First-principles data

crystal	space group	system	functional	remark	substitution energy [eV]
Cr3Si-type Ti3Pt	-	lutetium substituting for platinum (Lu_{Pt}), 1 of 8 replaced	HSE06	doubtful: it includes the strain energy of another functional's geometry	4.73
ordered In0.125Al0.875N	#6	arsenic substituting for nitrogen (As_{N}) (site 5 of 8), 1 of 16 replaced	LAK	doubtful: it includes the strain energy of another functional's geometry	5.92
B5N4P	I-4	C substituting for N, 1 in 16	HSE06	doubtful: it includes the strain energy of another functional's geometry	3.61
Rh2O3(II)-type Al2O3	-	phosphorus substituting for aluminum (P_{Al}), 1 of 16 replaced	SCAN+rVV10	doubtful: it includes the strain energy of another functional's geometry	6.69
La3Sn4Bi	#140	germanium substituting for bismuth (Ge_{Bi}), 1 of 4 replaced	r²SCAN+SOC	doubtful: it includes the strain energy of another functional's geometry	0.06
CaH12O6Cl2	#150	nitrogen substituting for oxygen (N_{O}) (3-fold site), 1 of 12 replaced	rVV10	doubtful: it includes the strain energy of another functional's geometry	4.15
ZnSe	#136	phosphorus substituting for selenium (P_{Se}), 1 of 16 replaced	HSE06	doubtful: it includes the strain energy of another functional's geometry	2.71
TiNi4Al5	#123	silver substituting for nickel (Ag_{Ni}) (site 2 of 2), 1 of 16 replaced	rMS-RPBEl	doubtful: it includes the strain energy of another functional's geometry	1.55
SnTe3	#123	indium substituting for tin (In_{Sn}), 1 of 8 replaced	PET-OMat-S (machine-learned potential)	-	-0.04
MnFe4B2P	Fmmm	Cr substituting for Mn, 1 in 4	r2SCAN	doubtful	0.45
Pb5S2Te3	C2/m	As substituting for Te (site 1 of 2), 1 in 9	PBEsol	-	1.26
NbGe2	#181	titanium substituting for niobium (Ti_{Nb}), 1 of 9 replaced	PBEsol	-	-0.33
Au7Al3	#186	indium substituting for aluminum (In_{Al}), 1 of 12 replaced	SevenNet-0 (machine-learned potential)	-	0.39
In3S4	#2	phosphorus substituting for sulfur (P_{S}) (5-fold site), 1 of 20 replaced	HSE06	doubtful: the cells may differ in a second way, such as a distortion that only some of them made, so their differences needn't come from the stated change	0.45
wolframite-type NiMoO4	-	iron substituting for nickel (Fe_{Ni}), 1 of 4 replaced	r²SCAN+rVV10	not the ground state	-0.46
Cd4Hg2Se3Te3	#156	gold substituting for mercury (Au_{Hg}) (next to 1 Se and 3 Te), 1 of 6 replaced	r2SCAN	-	0.66
KCdCO3F	#188	barium substituting for potassium (Ba_{K}), 1 of 6 replaced	HSE06	doubtful: it includes the strain energy of another functional's geometry	-0.59
Sc3IrGa3	#12	aluminum substituting for gallium (Al_{Ga}) (next to 1 Ga and 3 Ir), 1 of 18 replaced	PET-OMAD-S (machine-learned potential)	-	-0.08
BaCuBi	P63/mmc	Sn substituting for Bi, 1 in 8	PBEsol+D3(BJ)	doubtful: it includes the strain energy of another functional's geometry	0.48
CuIn	#12	lead substituting for indium (Pb_{In}) (next to 6 Cu and 6 In), 1 of 15 replaced	SCAN+rVV10	doubtful: it includes the strain energy of another functional's geometry	0.92
Sc3Te2S2	#2	phosphorus substituting for sulfur (P_{S}), 1 of 10 replaced	PET-MAD-S 1.6 (machine-learned potential)	-	0.98
Mo3B2	#127	lanthanum substituting for molybdenum (La_{Mo}) (12-fold site), 1 of 18 replaced	HSE06	-	5.83
YB2C2	#140	tantalum substituting for yttrium (Ta_{Y}), 1 of 8 replaced	MACE-MPA-0 (machine-learned potential)	-	4.30
Hf3Cu4Si4	#12	indium substituting for silicon (In_{Si}) (3-fold site), 1 of 12 replaced	PBEsol	-	1.74
In2Al3As3Sb2	#44	tellurium substituting for antimony (Te_{Sb}) (next to 4 Al), 1 of 10 replaced	AM05	doubtful: it includes the strain energy of another functional's geometry	0.06
Mg4IrRhSn2	#187	cobalt substituting for rhodium (Co_{Rh}), 1 of 4 replaced	r2SCAN	-	1.74
CsCOF3	#14	nitrogen substituting for oxygen (N_{O}), 1 of 4 replaced	HSE06	-	5.27
VNiP	#189	selenium substituting for phosphorus (Se_{P}) (3-fold site), 1 of 9 replaced	LDA	doubtful: it includes the strain energy of another functional's geometry	1.95
NbW3Mo2C3	#156	vanadium substituting for niobium, 1 of 4 replaced	LDA	doubtful: it includes the strain energy of another functional's geometry	0.04
A15 Nb3Sn	Pm-3n	Au substituting for Sn, 1 in 8	r2SCAN	-	0.63
Cu3TeS3F	R3m	Se substituting for Te, 1 in 4	PBEsol	-	0.19
Bi4As2S3	#164	selenium substituting for sulfur (Se_{S}) (3-fold site), 1 of 12 replaced	PET-OMat-S+D3(BJ) (machine-learned potential)	-	0.05